Simulation summary

Crystal; Space group; Functional; Remark; Energy relative to the composition-weighted average of Pb2SnHgTe4 and Pb2ZnHgTe4 in their P2/m forms [meV per atom]
Hg2SnZnPb4Te8; C2/m; DFT (PBEsol); doubtful: the cell and its end members may not have kept one structure; 5.680